Computed values

Zr2TiRuN4 (P21/m, No. 11) | PET-OMAD-S (machine-learned potential) | volume 10.5 Å^3/atom
Ti3InN (Cmmm), neutral N vacancy, 30-atom cell | r2SCAN | mean outward NN displacement Δr around the defect -0.010 Å | maximum change in position of a host atom 0.030 Å
Ca6Ag16N (Im-3m), neutral C interstitial, 46-atom cell | HSE06 | N(E) within ~0.4 eV of E_F 0.318 states/eV per atom
Ta4Cr, (100)-oriented film, about 7 Å thick ({210} on the underlying cubic axes), with Hf for the outermost Ta | HSE06 | N(E) within ~0.2 eV of E_F 0.950 states/eV per atom
CeTeCl, (001) film, about 8 Å thick | PBEsol | unit-cell edge length a 4.406 Å | avg. NN distance r_NN 3.056 Å | geometric thickness (center to center of the outermost atoms) 6.056 Å
AgAl (Fd-3m), (001) surface, 4.0 Å film | HISS (remark: doubtful: it includes the strain energy of another functional's geometry) | E_surf 1.04 J/m^2
MoNi8 (I4/mmm), neutral H interstitial, 27-atom cell, Mo-rich | r²SCAN+rVV10 (remark: doubtful: it includes the strain energy of another functional's geometry) | energy of formation -0.06 eV
BaGdO3 (R-3c), (10-10) surface, 5.3 Å film | HSE06 (remark: doubtful: it includes the strain energy of another functional's geometry) | E_surf 0.74 J/m^2
La2Ni2Ga (Cmmm, No. 65), neutral point defect V_Ni, 30-atom cell | r2SCAN | mean outward NN displacement Δr around the defect 0.049 Å | maximum change in position of a host atom 0.207 Å
Sc8Sn3GeN2 (Amm2) | PET-MAD-S 1.6 (machine-learned potential) | Voigt–Reuss–Hill shear modulus 50.67 GPa | isotropic Young's modulus in the Voigt–Reuss–Hill (VRH) scheme 126.5 GPa | highest zone-center phonon frequency of the computed cell 537.0 1/cm | mixing energy relative to Sc4Sn2N and Sc4Ge2N in the I4/mmm structure 11.60 meV/atom | Poisson's ratio from the Hill-averaged bulk and shear moduli 0.248 | v_L (polycrystal) 5.569 km/s
Sc4ZrZn(110) surface (P4/mmm, No. 123), 4.5 Å film | HISS (remark: doubtful: it includes the strain energy of another functional's geometry) | E_surf 1.19 J/m^2
NbCo3Al2 (P4/mmm, No. 123), point defect Cd_Al, 1 in 8 | PBEsol | N(E) within ~0.4 eV of E_F 0.715 states/eV per atom
In6P5As (Pmm2, No. 25), point defect Ru_In (site 4 of 4), 1 in 12 | r2SCAN (remark: doubtful: the moment doesn't fit the electron count, so bands are partly filled on this k-mesh) | total spin magnetic moment of the cell 0.889 μ_B | maximum site-projected spin moment 0.425 μ_B
VRu3Te6 (R-3, No. 148) | PBEsol | theoretical band gap 0.00 eV
BaCaCoN2 (C2/m), S substituting for N (5-fold site), 12.5% S | HSE03 | total spin magnetic moment of the cell 7 μ_B | maximum site-projected spin moment 1.819 μ_B
Pd2Ni3GeSi3 (Amm2), neutral Si-on-Pd antisite, 36-atom cell | HSE06 | N(E) within ~0.4 eV of E_F 0.278 states/eV per atom